First-principles data

RhMnAu2S4 (space group P2/c), 2 + 2 superlattice / HISS (remark: doubtful: the cell isn't fully relaxed) / mean atomic volume: 18.1 A^3/atom
Cu2Pt2IrCo (space group C2/m), 1 + 1 superlattice / MACE-MPA-0 (machine-learned potential) / mean atomic volume: 13.7 A^3/atom